Q: What does HSE06 hybrid DFT give for YCr(PO4)2 (space group P-3m1, #164)?
A: The computed lowest direct bandgap is 5.19 eV.

Q: What does r2SCAN meta-GGA give for InSb(P2O7)2 (space group Pna21)?
A: The In 5s electron count per atom (filled states) is 0.5, the mean energy of the filled indium 5s states measured from the valence band edge is -6.50 eV, the In 5p electron count per atom (filled states) is 0.7, the mean energy of the filled indium 5p states measured from the valence band edge is -4.61 eV, the Sb 5s electron count per atom (filled states) is 0.7 and the mean energy of the filled antimony 5s states measured from the valence band edge is -10.35 eV.

Q: What does r²SCAN+rVV10 give for CsTl2VBr8 (space group P2/m, #10)?
A: The energy above the convex hull is 91 meV per atom, the cohesive energy per atom is 2.89 eV/atom, the mass density is 5.22 g/cc and the E_form (SOC) is -1.010 eV/atom.

Task: estimate the r2SCAN meta-GGA result for ScAu3Al (space group C2/m, #12).
Answer: density of states at the Fermi level 0.23 per eV per atom

Q: What does r2SCAN meta-GGA give for NbIrCuGa (space group F-43m, #216)?
A: The average electron effective mass is 0.36 m0.

Q: What does r2SCAN meta-GGA give for TaRuSi (space group Pnma, #62)?
A: The first-neighbor distance r(Ru–Si) is 2.39 Å and the first-neighbor distance r(Ta–Si) is 2.71 Å.

Task: estimate the r²SCAN+rVV10 result for C4H5AgN4S2 (space group P-1).
Answer: principal EFG component Vzz at the Ag site -7.15 ×10²¹ V/m² and (Vxx − Vyy)/Vzz at the Ag site 0.51

Q: What does r²SCAN+U give for Mg5VO6 (space group C2/m, #12)?
A: The average electron effective mass is 0.38 m0.

Task: estimate the r2SCAN meta-GGA result for FeRh4Al3 (space group P4/mmm).
Answer: density of states at the Fermi level 0.25 per eV per atom

Task: estimate the r2SCAN meta-GGA result for Y2Cu2Sn (space group Cmmm).
Answer: Sn 5p electron count per atom (filled states) 3.2 and Sn 5p-band center vs. EF (occupied states) -2.44 eV

Q: What does r²SCAN+rVV10 give for Mo3Se2S4 (space group P3m1)?
A: The Mo 4d electron count per atom (filled states) is 5.2, the mean energy of the filled molybdenum 4d states measured from the valence band edge is -3.38 eV, the Se 4p electron count per atom (filled states) is 4.2, the mean energy of the filled selenium 4p states measured from the valence band edge is -3.27 eV, the S 3p electron count per atom (filled states) is 4.3 and the mean energy of the filled sulfur 3p states measured from the valence band edge is -3.94 eV.

Task: estimate the r2SCAN meta-GGA result for Zr5Pd (space group Cmmm, #65).
Answer: plasma frequency 3.56 eV, root mean square (RMS) electron velocity on the Fermi surface 3.05 ×10⁵ m/s, ρ0 × λ 12.9 ×10⁻¹⁶ Ω m², minimum plasma energy ħω_p 2.85 eV, maximum plasma energy ħω_p 4.21 eV and best-axis ρλ 9.61 ×10⁻¹⁶ Ω m²

Task: estimate the r2SCAN meta-GGA result for Y6Zn2Sb (space group Immm, #71).
Answer: density of states at the Fermi level 0.60 per eV per atom

Task: estimate the r²SCAN+rVV10 result for C10H12N2O2S (space group P-1).
Answer: atomic volume 10 Å^3/atom

Task: estimate the r2SCAN meta-GGA result for W5Sb4 (space group I4/m).
Answer: plasma frequency 3.09 eV, root mean square (RMS) electron velocity on the Fermi surface 3.75 ×10⁵ m/s, ρ0 × λ 20.3 ×10⁻¹⁶ Ω m², minimum plasma energy ħω_p 2.69 eV, maximum plasma energy ħω_p 3.77 eV and best-axis ρλ 13.5 ×10⁻¹⁶ Ω m²

Task: estimate the r²SCAN+U+rVV10 result for CsNaWBr6 (space group P-31c, #163).
Answer: principal EFG component Vzz at the Cs site -5.75 ×10²¹ V/m², (Vxx − Vyy)/Vzz at the Cs site 0.00, unsigned quadrupole coupling constant (QCC) of Cs 0.477 MHz, highest zero-field quadrupole resonance frequency of the Cs nuclei 0.102 MHz, principal EFG component Vzz at the Na site 0.25 ×10²¹ V/m² and (Vxx − Vyy)/Vzz at the Na site 0.00

Q: What does r2SCAN meta-GGA give for LaIr2Al5 (space group Immm, #71)?
A: The Al 3p electron count per atom (filled states) is 2.1 and the Al 3p-band center vs. EF (occupied states) is -3.57 eV.

Task: estimate the r2SCAN meta-GGA result for NbNi6Cu5 (space group P2/m, #10).
Answer: density of states at the Fermi level 0.47 per eV per atom

Q: What does r2SCAN meta-GGA give for La3CoIn3Ge2 (space group P-62m, #189)?
A: The average atomic basin volume of lanthanum from Bader analysis is 23.5 Å3, the average atomic basin volume of cobalt from Bader analysis is 18.5 Å3, the average atomic basin volume of indium from Bader analysis is 24.7 Å3 and the average atomic basin volume of germanium from Bader analysis is 28.3 Å3.

Q: What does r2SCAN meta-GGA give for PuMgSnH (space group P4/nmm)?
A: The net spin moment is 0.0 μB/atom.

Task: estimate the r2SCAN meta-GGA result for CuRhSiS4 (space group Imma, #74).
Answer: bulk elastic modulus 115 GPa

Q: What does r2SCAN meta-GGA give for Sr2PdSn3 (space group Cm, #8)?
A: The computed energy band gap is 0.0 eV.

Q: What does r2SCAN meta-GGA give for CaAuAl (space group P-62m)?
A: The atomic volume is 21 Å^3/atom.

Task: estimate the r²SCAN+rVV10 result for Cs2Hg2UCl6 (space group C2/m, #12).
Answer: electron mass 9° off the [101] direction 25 m0